[DFT (r2SCAN)] chlorine-on-oxygen substitutional defect in amorphous indium-gallium-zinc oxide (In:Ga:Zn molar ratio of 2:1:2), O site originally coordinated by Zn (2.01 Å) and three In (2.08, 2.19 and 2.24 Å) (remark: a learned potential made the glass; not checked against measurements; one site in one model): Fermi level, counted upwards from the conduction band minimum, at which the ion takes two electrons and parts into a neutral O vacancy and a distant ion (charge +1) = 0.31 eV
[HSE06 (relaxed in HSE06)] F_O in low-density a-InGaZnO4 (5.53 g/cm³), O site originally coordinated by Ga (1.91 Å) and three Zn (2.01, 2.03 and 2.19 Å) (remark: a learned potential made the glass; not checked against measurements; one site in one model): Fermi level, counted upwards from the conduction band minimum, at which the ion takes two electrons and parts into a neutral O vacancy and a distant ion (charge +1) = 0.44 eV
[DFT (r2SCAN)] Cl on O's site in amorphous In-Zn oxide (In:Zn = 1:3), at an O site originally bonded to Zn at 1.97 Å, Zn at 1.99 Å, Zn at 2.06 Å, In at 2.22 Å (remark: a learned potential made the glass; not checked against measurements; one site in one model): Fermi level, counted upwards from the conduction band minimum, at which the ion takes two electrons and parts into a neutral O vacancy and a distant ion (charge +1) = 1.14 eV
[hybrid DFT (HSE06)] F_O in amorphous Ga-Zn oxide (Ga:Zn = 5:1), 3-fold O site, pre-defect bonds to Ga of 1.83/1.84/1.92 Å (remark: a learned potential made the glass; not checked against measurements; one site in one model; includes a lasting rearrangement of the glass): Fermi level, counted upwards from the conduction band minimum, at which the ion takes two electrons and parts into a neutral O vacancy and a distant ion (charge +1) = -0.67 eV